Simulation summary

Crystal, Space group, Case, Method, Phonon frequency at which cumulative κ_lat reaches 50% of the total [cm-1], Phonon frequency at which cumulative κ_lat reaches 90% of the total [cm-1]
Ba₃SrCa₂Te₆, "C2/m, #12", for T = 300 K, r²SCAN+rVV10, 42, 84